Calculated properties

Compound  Case  Theory  Remark  EF − EC (undoped host with the same number of electrons in jellium) [eV]
GaP (F-43m) with Sn replacing 3.12% of the Ga atoms (7.7×10²⁰ cm⁻³)  periodically repeated neutral dopants, lattice constants fixed at the undoped r2SCAN values, no SOC  LAK on r2SCAN geometries  not checked against measurements; the sampled k-points may miss some valleys  0.211